Calculated properties

Formula; Case; Functional; Nearest-neighbor distance from the molecule's H to surface Pt [angstrom]; Precursor Hf height above the top non-hydrogen atom of the undisturbed layer [angstrom]; net molecular charge in the adsorbed state (Bader partitioning) [e]
pristine Pt(111); "tetrakis(dimethylamido)hafnium adsorbed on a full inhibitor layer of acetylacetone (enol) (bound by Hacac → C5H7O2* + ½ H2; 2.4 per nm²), less one molecule per cell,, 1.67 nm² cell"; r2SCAN+rVV10; 2.07; 1.7; 0.20